{"compound": "Li2SiTeS2", "space_group": "Cmc21", "method": "r²SCAN", "crystallographic density D_x [g/cm^3]": 2.84, "decomposition energy ΔE_d (compound minus competing phases) [meV atom⁻¹]": 22, "cohesive energy per atom [eV per atom]": 3.67}